Computed values

With r2SCAN meta-GGA, we obtain for an In atom (bonded to 5 O; 3.80 Å from the defect) at an O vacancy holding one H (charge +1; as H on metal; the missing O was bonded to 1 In, 2 Ga and 1 Zn; nearest metals Ga at 1.9 Å, Ga at 2.2 Å, In at 2.3 Å, Zn at 2.5 Å and Ga at 3.0 Å) in low-density a-InGaZnO4 model with ρ = 4.75 g·cm⁻³ (remark: such values missed their lab check, which had only other elements; a learned potential made the glass) a ¹¹⁵In quadrupolar coupling constant C_Q of -221 MHz and a η (EFG) of 0.25.